Calculated properties

At the PBEsol on HSE06 geometries level, In-site Fe (Fe_{In}) in cubic In2O3 (charge 0, spin 5/2, on the In site with 6 O at a mean 2.19 Å, about C2 symmetry, nucleus: In with 6 O at 2.13 to 2.24 Å, 3.83 Å from the atom with the most spin, mean of 2 alike) (remark: the isotropic part lacks core polarization) shows a ¹¹⁵In isotropic hyperfine constant of 10.9 MHz and an anisotropic ¹¹⁵In hyperfine interaction constant b (A∥ = a + 2b) of 0.89 MHz.